hcp Al (P63/mmc), +4.5% shear strain between [1-100] and [11-20] / LDA (remark: doubtful: the differences between the cells may be largely numerical noise or rounding) / density of states within about 0.2 eV of the Fermi level: 0.418 states/eV per atom / mean Fermi velocity: 14.83 10⁵ m/s